Computed values

## intermetallic Ca$_{2}$PdAu$_{6}$ [No. 164]
r²SCAN results
real relative permittivity (n² − k²) at 633 nm: -5.5
imaginary permittivity ε″ at 633 nm: 16